Simulation summary

Crystal  Symmetry  Method  Remark  Bulk over shear modulus  Longitudinal sound speed [km/s]  Transverse sound speed [km/s]  Mean sound speed [km/s]  Debye temperature [K]  Minimum lattice thermal conductivity [W/(m K)]
intermetallic Ag2AuGa  P4/mmm  r²SCAN  metallic, and in good metals electrons carry most of the heat  5.95  3.34  1.24  1.41  163  0.49
C10H6I2  Cc  r2SCAN+rVV10  -  2.93  2.52  1.22  1.37  172  0.49
intermetallic ScPdZnIn  F-43m  r²SCAN  metallic, and in good metals electrons carry most of the heat  3.42  4.38  2.01  2.26  259  0.69
intermetallic BaAgZn2Ga  Imm2  r²SCAN  metallic, and in good metals electrons carry most of the heat  2.68  3.44  1.72  1.93  203  0.48
PtCu2Au  Pmmm  r²SCAN  metallic, and in good metals electrons carry most of the heat  3.28  4.09  1.90  2.14  265  0.76
calcium gallium oxide CaGa4O7  C2/c  r²SCAN  -  3.10  6.07  2.88  3.24  405  1.2
magnesium scandium hafnium nitride MgSc2Hf3N6  C2/m  r²SCAN  metallic, and in good metals electrons carry most of the heat  1.31  7.21  4.44  4.89  648  1.8
intermetallic ScVRu2  P4/mmm  r²SCAN  metallic, and in good metals electrons carry most of the heat  2.05  6.31  3.43  3.83  465  1.2